| Crystal | Space group | System | Method | Mean distance from Si to 3 As neighbours (for the defect's Si, 64-site cell, one k-point) [Å] |
|---|---|---|---|---|
| zinc-blende AlAs | F-43m | Si on Al's site next to Te on As's site, charge 0, C3v symmetry | RPBE at r²SCAN's lattice | 2.416 |